Formula & Space group & Functional & Remark & Result \\
\hline
MoNiP2 & P63/mmc & r2SCAN, from the optical spectrum & - & Drude plasma frequency 3.39 eV \\
ThSeS & P4$_{2}$/mmc, no. 131 & HSE06 hybrid DFT & - & net spin moment 0.00 μB/atom \\
Tl$_{3}$(OH)$_{2}$Cl & C2/m, no. 12 & vdW-DF-cx & - & D$_{calc}$ 7.76 g/cm^3; decomposition energy (negative if stable) 32 meV atom⁻¹ \\
BaAl$_{2}$TiSe$_{6}$ & P1, no. 1 & DFT (PBE) & - & net spin moment 0.00 μB/atom \\
CsNbMoO$_{6}$ & Cc, no. 9 & r2SCAN meta-GGA & without LO-TO splitting & highest optical phonon frequency at Γ 946 cm^-1 \\
HgI$_{2}$ & I$\bar{4}$2d, no. 122 & r2SCAN meta-GGA & - & electronic dielectric permittivity ε$_{el}$ (r2SCAN meta-GGA) 5.35 \\
ramsayite (Na$_{2}$Ti$_{2}$Si$_{2}$O$_{9}$) & - & HSE06 hybrid DFT & - & high-frequency dielectric constant 3.48; lowest optical phonon frequency at Γ 72 cm^-1; max. Gamma-point phonon frequency (incl. LO/TO splitting) 1147 cm^-1 \\
LuTaW$_{4}$ & F$\bar{4}$3m, no. 216 & PBEsol with the coupling to phonons & - & γ 6.11 mJ/(mol K²) \\
K$_{2}$AgSb & P6$_{3}$/mmc, no. 194 & r2SCAN+rVV10 & - & net spin moment 0.00 μB/atom \\
TlBa$_{2}$TeO$_{6}$ & Fm$\bar{3}$m, no. 225 & DFT (PBEsol) & - & formation energy from the elements -1.86 eV atom⁻¹ \\
LaPtGe & I4$_{1}$md, no. 109 & r2SCAN+rVV10 & - & formation energy from the elements -1.19 eV atom⁻¹ \\
BaSnF6 & R-3 & r2SCAN meta-GGA & - & D$_{calc}$ 5.26 g/cm^3; decomposition energy (negative if stable) -105 meV atom⁻¹; E$_{coh}$ per atom 4.69 eV atom⁻¹ \\